Calculations on CaPd2In in Fm-3m with DFT (r2SCAN) yield a mass per unit volume of 8.03 g/cc, an energy above the convex hull of competing phases of 40 meV atom⁻¹, a cohesive energy of 3.86 eV per atom and a DOS at EF of 0.46 per eV per atom.
Calculations on the (100) facet of perovskite holmium scandium oxide with DFT (r2SCAN) yield a surface energy γ of 1.5 J/m².
Calculations on NaAgAs2Te4 in R-3m with hybrid DFT (HSE06) yield a theoretical smallest direct gap of 0.72 eV.
Calculations on BaHg2Tl2 in I4/mmm (element: Ba) with PET-MAD, harmonic (on a structure that the potential relaxed and DFT didn't) yield a MLIP-predicted lowest ω_opt(Γ) (< 0 if imaginary) of 21 cm⁻¹, an ω_max(Γ) (MLIP, no LO-TO splitting) of 106 cm⁻¹, a minimum phonon frequency over cell-doubling q-points with a machine-learned interatomic potential (negative values denote imaginary frequencies) of 9 cm⁻¹, a wavenumber of the largest imaginary mode from a machine-learned force field (written as negative, 0 if absent) of 0 cm⁻¹, an upper limit of the phonon spectrum predicted by an ML potential of 114 cm⁻¹ and an average vibrational frequency calculated with a machine-learned force field of 55 cm⁻¹.
Calculations on alpha-diboron trioxide with r²SCAN+rVV10 yield a total (electronic + ionic) dielectric constant of 5. When B2O3 (amorphous) is measured, the static permittivity is 3.2 (trace sodium oxide impurity).
With DFT (r2SCAN), we obtain for Ag6HgS7 in R3 a magnetic moment per atom of 0.0 μ_B/atom.
Calculations on ternary skutterudite Ge3Ir2S3 with DFT (r2SCAN) yield a volume per atom of 18 Å^3/atom.
Calculations on LiLuMgN2 in P2/m with DFT (r2SCAN) yield a volume per atom of 12 Å^3/atom.